Calculated properties

Compound	Space group	System	Method	Remark	ΔE_f [eV]
Ti2WCo	P4/mmm	neutral Co vacancy, 32-atom cell, from the pure elements	r2SCAN+rVV10	doubtful: it includes the strain energy of another functional's geometry	2.41
VCr3	Cmcm	neutral C interstitial, 32-atom cell, V-rich	SevenNet-l3i5 (machine-learned potential)	-	0.65
TaRuPtPd	Pmmm	neutral Pd vacancy, 32-atom cell, from the pure elements	HSE06	doubtful: it includes the strain energy of another functional's geometry	2.70
Al3AuNiPdHf3	#143	neutral Pd-on-Hf antisite (Pd_Hf), 27-atom cell, from the pure elements	SevenNet-0 (machine-learned potential)	-	0.43